DFT results

formula, space group, method, remark, magnetization M [μB per atom], expt.
Th2Zn17-type Al2Fe15Sm2, -, r2SCAN meta-GGA, 4f moments left out, 1.94, -
AgHf23N12 (silver hafnium nitride), "Pmm2, orthorhombic", DFT (PBEsol), -, 0.00, -
orthorhombic MnO3Y, -, r2SCAN meta-GGA, -, 0.00, "MnO3Y (hexagonal, P63cm): saturation moment per atom = 0.04 μB (in a saturating field, average per Mn over oxygen-deficient strained film on Al2O3 with coexisting ferromagnetic and antiferromagnetic regions, SQUID magnetometry)"
Zr-Ni-Ga compound Zr2NiGa8, "P4/mmm, tetragonal", r2SCAN meta-GGA, -, 0.00, -
Nb-Pd-In compound NbPd6In, "P4/mmm, tetragonal", r2SCAN meta-GGA, -, 0.00, -
ordered Rb0.5K0.5Cl, "R-3m, rhombohedral", r2SCAN meta-GGA, -, 0.00, -
Pb7CdSn8Te16 (lead cadmium tin telluride), "Cm, monoclinic", HSEsol, -, 0.00, -
C7GeS8Y16, "P-1, triclinic", HSE06 hybrid DFT, -, 0.00, -
LuMn6Ge6 (lutetium manganese germanide), "P6/mmm, hexagonal", r2SCAN meta-GGA, -, 0.00, -
KFeO2 (potassium iron oxide), "Immm, orthorhombic", r2SCAN+U, -, 0.00, -
ordered Ga0.875Al0.125As, "F-43m, cubic", r2SCAN+rVV10, -, 0.00, -
thenardite (Na2O4S), -, r2SCAN meta-GGA, -, 0.00, -
Sr3GaN3, P63/m, r2SCAN+rVV10, -, 0.00, -
YZr2S3 (yttrium zirconium sulfide), "Immm, orthorhombic", r2SCAN meta-GGA, -, 0.00, -
Tl3InS2, P3m1, r2SCAN+rVV10, -, 0.00, -
Zn3BeS4 (zinc beryllium sulfide), "R3m, rhombohedral", r2SCAN meta-GGA, -, 0.00, -
HfZrO4, P21/c, SCAN, -, 0.00, -
AsCdGaS, "Pca2_1, orthorhombic", r2SCAN+rVV10, -, 0.00, -
CdIn4P4S, "R3m, rhombohedral", HSE06 hybrid DFT, -, 0.00, -
LaNi3B (lanthanum nickel boride), "Imma, orthorhombic", r2SCAN meta-GGA, -, 0.00, -
Se, "R-3, rhombohedral", r2SCAN+rVV10, -, 0.00, -
Ag3Al8Cu4KTe16, "I-4, tetragonal", HSEsol, -, 0.00, -
Mg2Ir5AlB2 (magnesium iridium aluminum boride), "P4/mbm, tetragonal", r2SCAN meta-GGA, -, 0.00, -
Cu2MgSnTe4, I-4, r2SCAN meta-GGA, -, 0.00, -